Formula  Space group  Case  Method  Remark  Result
nickel  Fm-3m, no. 225  boron interstitial, ferromagnetic, most stable site, B next to 6 Ni, B taken from B2H6 with release of H2  RPBE  this method missed its lab check on heats of solution  heat of solution without zero-point correction 0.27 eV; E$_{sol}$ (with ZPE) -0.04 eV
transfer of one hydrogen atom from N$_{2}$H$_{4}$* to the surface, leaving NH$_{2}$NH*, on Rh(211) initially covered with 1.7 EtCp groups/nm²  -  1.78 nm² cell  r2SCAN+rVV10//rev-vdW-DF2  the same calculation in rev-vdW-DF2 missed its lab check on clean surfaces' barriers; the slab's lower magnetic state isn't used; the clean surface's cell may differ in width  ΔE$_{TS}$ relative to the clean surface (gas-phase reference for both) 0.26 eV
alpha-aluminum oxide  R-3c, no. 167  carbon-on-oxygen substitution neighboring the oxygen vacancy, net spin 0 μB at charge 0 and 1 μB at charge -1  HSE06  -  trap level E$_{t}$ − E$_{v}$ (0/-) 4.98 eV; trap depth E$_{c}$ − E$_{t}$ (0/-) 3.14 eV
reaction Ni(CH2CHCH2)(Cp)* → Ni(Cp)* + CH2CHCH2* on Ni/Si-terminated NiSi(111) precovered with 4.3 I per nm²  -  1.16 nm² cell  RPBE//rev-vdW-DF2  the layer rearranges into a higher form than its reference, and a lower one may exist; the clean surface was searched harder than the layer; it binds differently on the clean surface  ΔE$_{TS}$ relative to the clean surface (gas-phase reference for both) 2.30 eV
amorphous indium zinc oxide with an atomic In:Zn ratio of 1:5  -  H atom (of a hydroxyl; nearest O at 1.011 and 1.69 Å; its O has Zn at 2.03 Å (which has 4 O), Zn at 2.13 Å (5 O), In at 2.19 Å (5 O)) at interstitial H (charge -1; as a hydroxyl; nearest metals Zn at 2.5 Å, Zn at 2.6 Å, Zn at 2.6 Å, Zn at 2.7 Å and In at 2.7 Å)  HSE06 on r2SCAN geometries  such values missed their lab check, which had only other elements; a learned potential made the glass; it may ionize in a larger cell; metals trap two of the electrons, and in HSE06 such forms are almost never as stable as charge +1; includes a lasting rearrangement of the glass  electric quadrupole coupling constant C_Q of the ²H nucleus 0.171 MHz; quadrupole asymmetry parameter η 0.03
α-cristobalite SiO2(101) with 4.9 single silanols per nm²  -  reaction O-Al(iBu)2* + H → O-Al(iBu)* + isobutane (ligand's removal by a hydrogen atom; following O-H* + Al(iBu)3 → O-Al(iBu)2* + isobutane; the grafted Al is bonded to one O and one OH of the surface), 1.63 nm² cell  rev-vdW-DF2//r2SCAN+rVV10  not checked against measurements  ΔE$_{rxn}$ (separated reactants → separated products) -1.01 eV; reaction energy ΔE$_{r}$ before product desorption, referenced to the separated reactants -1.30 eV; volatile by-product desorption energy 0.29 eV
amorphous HfO$_{2}$/amorphous InGaZn$_{4}$O$_{7}$ heterostructure  -  added N atom (bonded to 1 O at 1.51 Å, 1 Ga at 1.93 Å, 1 Zn at 2.14 Å and 1 Hf at 2.34 Å; 0.2 Å into the amorphous HfO2 from the interface) at an O vacancy with added N (charge +1; 0.2 Å into the amorphous HfO2 from the interface) in a stack  HSE06 ΔSCF  atoms' shifts narrowly missed their lab check; one small model of the interface  core-level N 1s binding energy (on a scale that puts the mean O 1s line of the amorphous HfO2 at 531 eV, calibrated to one measured line of each element) 399.85 eV
the gas-phase protolysis VCl4 + (CH3)3CNH2 → V((CH3)3CNH)Cl3 + HCl  -  -  transition-state theory with Eckart tunneling on PW6B95-D3(BJ)//ωB97X-D3(BJ)  the same calculation in ωB97M-V missed its lab check on rates  base-10 logarithm of the limiting high-pressure rate constant k$_{∞}$ in cm³ molecule⁻¹ s⁻¹ at 100 °C -19.9; base-10 logarithm of the limiting high-pressure rate constant k$_{∞}$ in cm³ molecule⁻¹ s⁻¹ at 200 °C -18.8; base-10 logarithm of the limiting high-pressure rate constant k$_{∞}$ in cm³ molecule⁻¹ s⁻¹ at 300 °C -18.1; base-10 logarithm of the limiting high-pressure rate constant k$_{∞}$ in cm³ molecule⁻¹ s⁻¹ at 400 °C -17.6
InGaZnO$_{4}$ in the amorphous state  -  O atom (neighbours Ga at 1.85 Å (which has 3 O), Ga at 1.86 Å (6 O), Zn at 1.99 Å (4 O); 3.16 Å from the defect) at an O vacancy holding one H (charge -1; as H on metal; the missing O was bonded to 2 Ga and 1 Zn; nearest metals Ga at 1.5 Å, Ga at 1.5 Å, Zn at 2.0 Å, Zn at 3.8 Å and In at 3.8 Å)  r2SCAN ΔSCF  not checked against measurements; a learned potential made the glass; metals trap two of the electrons, and in HSE06 such forms are almost never as stable as charge +1; without the cell's charged background, about 0.2 eV higher per unit of positive charge  core-electron binding energy shift ΔCEBE of O 1s from the O mean in the defect-free film -0.35 eV
Ru(10-10) surface carrying 4.4 adsorbed bromine atoms per nm², with no termination before adsorption  -  removal of one surface atom as RuBr3(g), 0.92 nm² cell  rev-vdW-DF2//r2SCAN+rVV10  not checked against measurements; an upper bound; its electronic state is in doubt; r2SCAN+rVV10's magnetism here may be an artefact  ΔE$_{rem}$ (minimum over sites found, any ligands supplied by the surface) 9.57 eV
amorphous indium gallium oxide with an atomic In:Ga ratio of 2:1  -  In atom (with a share of the trapped electrons; neighbours O at 2.17, 2.19, 2.24 and 2.30 Å; nearest metal In at 2.86 Å; 5.88 Å from the defect) at interstitial H (charge -1; as a hydroxyl; nearest metals In at 2.6 Å, In at 2.6 Å, In at 2.8 Å, In at 2.9 Å and In at 3.3 Å)  HSE06 ΔSCF on r2SCAN geometries  not checked against measurements; a learned potential made the glass; metals trap two of the electrons, and in HSE06 such forms are almost never as stable as charge +1; without the cell's charged background, about 0.2 eV higher per unit of positive charge  core-electron binding energy shift ΔCEBE of In 3d from the In mean in the defect-free film -0.43 eV
hexagonal lanthana  -  silicon-on-lanthanum substitution neighboring a zirconium-on-lanthanum substitution, charge +1, spin 1/2, about Cs symmetry  PBEsol on HSE06 geometries  this charge is never the stable one  combined contribution of all lanthanum atoms to the net spin magnetisation 0.20 electrons; combined contribution of all oxygen atoms to the net spin magnetisation 0.34 electrons; combined contribution of all silicon atoms to the net spin magnetisation 0.01 electrons; combined contribution of all zirconium atoms to the net spin magnetisation 0.44 electrons